Formula; Symmetry; Theory; Result; experimental value
BaWO4; I-42m; r2SCAN; "density 5.68 g/cm³; energy above competing phases 80 meV/atom; cohesive energy 6.36 eV/atom"; BaWO4 (tetragonal, I41/a): density = 6.4 g/cm³
AlSc2B2; No. 65; r2SCAN; "density 3.41 g/cm³; cohesive energy 5.50 eV/atom; states at Fermi level 0.26 per eV per atom"; -
CuAlCl4; P-42c; r2SCAN; "density 2.61 g/cm³; energy above competing phases -22 meV/atom; cohesive energy 3.51 eV/atom"; -
Be2(PO4)F; P21; r2SCAN; "density 2.65 g/cm³; cohesive energy 5.73 eV/atom"; -
Fe5P3O13H; No. 4; r2SCAN+U; "density 4.22 g/cm³; energy above competing phases 35 meV/atom"; -
CrMn2BrCl5; No. 31; r2SCAN+U; "density 3.23 g/cm³; energy above competing phases 41 meV/atom"; -
Mn4Li3O8; No. 12; r2SCAN; "density 4.28 g/cm³; cohesive energy 4.84 eV/atom"; -
V2TaH2; No. 187; r2SCAN; "density 9.45 g/cm³; energy above competing phases 103 meV/atom; cohesive energy 4.51 eV/atom; states at Fermi level 0.46 per eV per atom"; -
rubidium auride (RbAu); No. 223; PBE; "density 3.06 g/cm³; cohesive energy 2.06 eV/atom"; RbAu (CsCl type, Pm-3m): density = 6.78 g/cm³
C5H2N3Cl; No. 8; r2SCAN+D4; "density 1.64 g/cm³; energy above competing phases 520 meV/atom"; -
Mn12F23; No. 1; r2SCAN+U+rVV10; "density 4.04 g/cm³; energy above competing phases 46 meV/atom"; -
Cs3SeS2; No. 189; r2SCAN; "density 3.58 g/cm³; energy above competing phases 11 meV/atom; cohesive energy 2.87 eV/atom"; -
ScCuLi2O4; No. 119; r2SCAN; "density 4.22 g/cm³; cohesive energy 5.03 eV/atom"; -
NdLaSiS; No. 119; r2SCAN+rVV10; "density 5.32 g/cm³; energy above competing phases 49 meV/atom; states at Fermi level 0.24 per eV per atom"; -
CsS3I; R3m; r2SCAN; "density 3.52 g/cm³; energy above competing phases 628 meV/atom; cohesive energy 2.24 eV/atom"; -
MoPr2O6; No. 142; r2SCAN; "density 5.97 g/cm³; energy above competing phases -69 meV/atom"; -
Y3PbC; Pm-3m; PBE; "density 6.79 g/cm³; energy above competing phases -118 meV/atom; cohesive energy 5.26 eV/atom; states at Fermi level 0.47 per eV per atom"; -
Bi4AuGd2; No. 115; r2SCAN; "density 10.97 g/cm³; energy above competing phases 55 meV/atom; cohesive energy 3.56 eV/atom; states at Fermi level 0.44 per eV per atom"; -
OsSrLi3N3; No. 148; r2SCAN; "density 5.81 g/cm³; energy above competing phases 20 meV/atom; cohesive energy 4.17 eV/atom"; -
Ge3O4F4; No. 6; r2SCAN+rVV10; "density 4.59 g/cm³; cohesive energy 4.64 eV/atom"; -
CoK2I4; No. 11; r2SCAN; "density 3.68 g/cm³; energy above competing phases -24 meV/atom; cohesive energy 2.75 eV/atom"; -
MnWB; No. 189; r2SCAN; "density 13.09 g/cm³; energy above competing phases 29 meV/atom; cohesive energy 6.13 eV/atom; states at Fermi level 0.41 per eV per atom"; -
Bi2Ba; No. 63; r2SCAN+rVV10; "density 8.37 g/cm³; energy above competing phases 31 meV/atom; cohesive energy 3.23 eV/atom; states at Fermi level 0.24 per eV per atom"; -
chalcopyrite zinc silicon nitride; -; r2SCAN; "density 4.93 g/cm³; energy above competing phases 7 meV/atom; cohesive energy 4.89 eV/atom"; -
NiCoOF3; Pmn21; r2SCAN+U; density 4.90 g/cm³; -
NiDyB4; No. 74; PBE; "density 7.11 g/cm³; energy above competing phases 67 meV/atom; states at Fermi level 0.40 per eV per atom"; -
Os2LiO6; No. 136; r2SCAN; "density 8.40 g/cm³; cohesive energy 5.22 eV/atom; states at Fermi level 0.42 per eV per atom"; -
iron(III) fluoride (FeF3); No. 65; r2SCAN; "density 3.04 g/cm³; energy above competing phases 46 meV/atom; cohesive energy 4.40 eV/atom"; FeF3 (R-3c): density = 3.52 g/cm³ (293 K), cohesive energy = 4.25 eV per atom (heats of formation)
tungsten trifluoride (WF3); No. 221; r2SCAN+U; "density 5.67 g/cm³; energy above competing phases 32 meV/atom"; -
thorium selenite (Th(SeO3)2); No. 15; r2SCAN+rVV10; "density 5.63 g/cm³; cohesive energy 5.19 eV/atom"; -
Ni4SiB; No. 174; PBEsol; "density 7.84 g/cm³; states at Fermi level 0.51 per eV per atom"; -
AlCuF5; No. 47; r2SCAN; "density 3.87 g/cm³; energy above competing phases 43 meV/atom; cohesive energy 4.65 eV/atom"; -